DFT results

When rhombohedral Y₂ZrNi₂ (R3̄, No. 148) is calculated with r2SCAN, the energy of formation is -0.28 eV per atom.
When Y₂MgSe₄ spinel is calculated with r²SCAN+rVV10, the energy of formation is -1.98 eV per atom.
We ran r2SCAN on orthorhombic Lu₂MgNiCd (Cmcm, No. 63) and found that its energy of formation is -0.27 eV per atom.
When Ba4ScRh5 (Cmmm) is calculated with r2SCAN, the energy of formation is -0.26 eV per atom.
When orthorhombic KAgMg₂Cl₆ (Pmc2₁, No. 26) is calculated with r²SCAN+rVV10, the energy of formation is -1.91 eV per atom.
When tetragonal KAlS₂ (I4/mcm, No. 140) is calculated with r2SCAN, the energy of formation is -1.48 eV per atom.
We ran r2SCAN on trigonal Ti₂Ag₂O (P3̄m1, No. 164) and found that its energy of formation is -1.01 eV per atom.
When orthorhombic CuAlS₂ (Cmmm, No. 65) is calculated with HSE06+D3, the energy of formation is -0.89 eV per atom.